Computed values

[r2SCAN+rVV10] Ta2WTe6 [C2/m]: states at the Fermi level per eV per atom of its element (Ta 5d) = 0.38, states at the Fermi level per eV per atom of its element (W 5d) = 0.43, states at the Fermi level per eV per atom of its element (Te 5s) = 0.006, states at the Fermi level per eV per atom of its element (Te 5p) = 0.19